Formula & System & Method & Remark & Isotropic ¹²¹Sb hyperfine coupling constant [MHz] & Anisotropic ¹²¹Sb hyperfine constant b (A∥ = a + 2b) [MHz] \\
\hline
diamond-cubic Ge & Sb–vacancy pair (V$_\text{Ge}$–Sb$_\text{Ge}$), at the measured lattice, charge 0, spin 1/2, about Cs symmetry, nucleus: Sb with 3 Ge at 2.64 to 2.66 Å, part of the defect, 3.56 Å from the atom with the most spin & PBEsol on HSE06 geometries & another electronic state than HSE06's; the isotropic part lacks core polarization; in a test radical the isotropic part was over 25% off the all-electron value & 282 & -10.9 \\